Computed values

crystal; symmetry; system; method; remark; ρ_ph(300 K) in the ab plane [micro-ohm cm]; phonon contribution to the c-axis resistivity at 300 K [micro-ohm cm]; λ_e-ph; mean free path of electrons at 300 K [nm]
Ag2CaZn2; I4/mmm; -; r²SCAN; -; 10.21; 9.198; 0.358; 11.47
Al2MoTi3; P-3m1; -; r²SCAN; doubtful; 60.69; 65.76; 0.166; 8.474
Au2GaLaTi; I-4m2; -; r²SCAN; -; 87.37; 205.2; 0.609; 2.130
HfLiZn; P-6m2; -; r²SCAN; -; 158.5; 25.55; 1.133; 2.702
BaIn3Zn; I4mm; -; GGA-PBEsol; -; 15.59; 26.38; 0.394; 9.920
B2PSeTi4; P-6m2; -; r²SCAN; -; 29.93; 77.10; 0.489; 4.246
Al3Mo2Ru; P6_3/mmc; on the lattice of Nb2RuAl3; GGA-PBEsol; -; 89.30; 67.35; 0.755; 2.204
Al2H2Sr; P-3m1; on the lattice of SrGa2H2; GGA-PBEsol; -; 18.03; 18.66; 0.095; 37.21